{"compound": "Ti0.7Si0.3O1.22N0.52 gate dielectric on GaN", "method": "dielectric-dependent PBE0", "remark": "a learned potential made the glass", "calculated insulator gap [eV]": 3.910}
{"compound": "Ta0.7Ti0.3O2.35 gate dielectric on 4H-SiC", "method": "dielectric-dependent PBE0", "remark": "a learned potential made the glass", "calculated insulator gap [eV]": 5.198}
{"compound": "Nb0.6Ba0.4O1.38N0.35 gate dielectric on InGaSb2", "method": "dielectric-dependent PBE0", "remark": "a learned potential made the glass; this method failed its lab check", "calculated insulator gap [eV]": 4.660}
{"compound": "Al0.5Y0.5O1.29N0.14 gate dielectric on GaN", "method": "dielectric-dependent PBE0", "remark": "a learned potential made the glass", "calculated insulator gap [eV]": 5.481}
{"compound": "amorphous Ti0.6Hf0.4O1.45N0.36 on 4H-SiC", "method": "dielectric-dependent PBE0", "remark": "a learned potential made the glass", "calculated insulator gap [eV]": 3.582}
{"compound": "Lu0.7Y0.3O1.5 gate dielectric on GaN", "method": "dielectric-dependent PBE0", "remark": "a learned potential made the glass", "calculated insulator gap [eV]": 5.753}
{"compound": "Sc0.7Tb0.3O1.5 gate dielectric on SiGe", "method": "dielectric-dependent PBE0", "remark": "a learned potential made the glass; this method failed its lab check; 4f levels left out", "calculated insulator gap [eV]": 5.734}
{"compound": "amorphous Ca0.6Hf0.4O1.4 on 4H-SiC", "method": "dielectric-dependent PBE0", "remark": "a learned potential made the glass", "calculated insulator gap [eV]": 5.956}
{"compound": "amorphous In0.5Ta0.5O1.71N0.19 on 4H-SiC", "method": "dielectric-dependent PBE0", "remark": "a learned potential made the glass", "calculated insulator gap [eV]": 4.150}
{"compound": "MgO0.61N0.26 gate dielectric on WSe2 monolayer", "method": "dielectric-dependent PBE0", "remark": "a learned potential made the glass; this method failed its lab check", "calculated insulator gap [eV]": 3.254}
{"compound": "Dy0.6Al0.4O0.91N0.39 gate dielectric on MoSe2 monolayer", "method": "dielectric-dependent PBE0", "remark": "a learned potential made the glass; this method failed its lab check; 4f levels left out", "calculated insulator gap [eV]": 4.103}
{"compound": "Nb0.6Be0.4O1.63N0.18 gate dielectric on GaN", "method": "dielectric-dependent PBE0", "remark": "a learned potential made the glass", "calculated insulator gap [eV]": 4.738}
{"compound": "amorphous Sc0.7Mg0.3O1.35 on GaN", "method": "dielectric-dependent PBE0", "remark": "a learned potential made the glass", "calculated insulator gap [eV]": 5.845}
{"compound": "amorphous Sc0.7Ge0.3O1.65 on GaN", "method": "dielectric-dependent PBE0", "remark": "a learned potential made the glass", "calculated insulator gap [eV]": 5.982}
{"compound": "amorphous Zn0.7Ti0.3O1.3 on 4H-SiC", "method": "dielectric-dependent PBE0", "remark": "a learned potential made the glass", "calculated insulator gap [eV]": 4.428}
{"compound": "Ca0.6Hf0.4O1.4 gate dielectric on MoTe2 monolayer", "method": "dielectric-dependent PBE0", "remark": "a learned potential made the glass; this method failed its lab check", "calculated insulator gap [eV]": 5.956}